{"compound": "InGaAl3Sb5", "space_group": "P1, #1", "system": "As_{Sb} (next to 2 Al and 2 In), 1 in 15", "method": "DD-r2SCANH", "computed largest energy gap near the Fermi level [eV]": 1.365, "computed E_LUMO − E_HOMO [eV]": 1.365}
{"compound": "(110)-oriented WPd3Cu2 surface", "space_group": "P4/mmm, #123", "system": "5.9 Å film", "method": "r²SCAN", "mean nearest-neighbour (NN) spacing [Å]": 2.608, "distance between the top and bottom atomic planes of the slab [Å]": 4.005, "minimum nearest-neighbour distance [Å]": 2.554}
{"compound": "(100)-oriented Y5SnSe4 surface", "space_group": "I4/m, #87", "system": "4.6 Å film", "method": "GGA-PBEsol", "work function φ [eV]": 2.95}
{"compound": "MgPb2S3", "space_group": "Immm", "system": "(001) surface, 12.2 Å film", "method": "r²SCAN", "ionization potential [eV]": 4.77}
{"compound": "TaVMoC2", "space_group": "R3m", "method": "MACE-MPA-0 (machine-learned potential)", "G_Hill [GPa]": 155.6, "Young's modulus E in the Hill approximation [GPa]": 402.5, "elastic constant C11 [GPa]": 528.5, "elastic constant C12 [GPa]": 193.8, "elastic constant C13 [GPa]": 226.4, "elastic constant C33 [GPa]": 576.7}
{"compound": "Fe4RuCo4Ni", "space_group": "Pm, #6", "method": "GGA-PBEsol", "average DOS within approximately ±0.4 eV of the Fermi level [states/eV per atom]": 0.993, "DOS spin polarization near EF [%]": -26.05, "largest atomic spin magnetic moment [Bohr magnetons]": 2.714}
{"compound": "Ba4Pb2HfO8", "space_group": "I4/mmm, #139", "method": "HSE", "computed electronic band gap [eV]": 2.68}
{"compound": "NaLi3Ti4Ir4Sn4", "space_group": "P-43m, #215", "method": "GGA-PBEsol", "directionally averaged hole effective mass (harmonic mean) [m₀]": 0.839, "G_Hill [GPa]": 71.10, "Young's modulus E in the Hill approximation [GPa]": 184.6, "maximum phonon frequency at Γ (simulation cell) [cm⁻¹]": 413.8, "median optical transition energy [eV]": 2.832, "ΔE_mix vs. F-43m LiTiIrSn and F-43m NaTiIrSn [meV per atom]": 6.466}
{"compound": "Ru3Ga2Al", "space_group": "Cmmm, #65", "method": "r²SCAN", "cell volume per atom [Å³ per atom]": 13.4}
{"compound": "MgNbPd6", "space_group": "P4/mmm, #123", "method": "r²SCAN", "length of lattice vector a [Å]": 3.946, "length of lattice vector c [Å]": 7.820}
{"compound": "NbCo4Pt", "space_group": "F-43m", "system": "neutral Pt-on-Co antisite, 24-atom cell, from the pure elements", "method": "HSE", "remark": "doubtful: it includes the strain energy of another functional's geometry", "E_form [eV]": -1.06}
{"compound": "Zr6MnIn2", "space_group": "P-62m, #189", "method": "vdW-DF-cx", "average DOS within approximately ±0.4 eV of the Fermi level [states/eV per atom]": 1.053}